{"compound": "TiSi2", "space_group": "Cmcm", "system": "Cl migration by the interstitial mechanism, on the way Cl takes a site of Si and pushes that atom out", "method": "RPBE on rescaled r2SCAN geometries", "remark": "not checked against measurements; one hop wasn't confirmed by a DFT saddle, so a barrier may be higher; reaching this path from the most stable site may cost more", "migration barrier for diffusion within the (010) plane (without zero-point energy) [eV]": 0.83, "migration barrier for diffusion within the (010) plane (with zero-point energy from r2SCAN) [eV]": 0.79}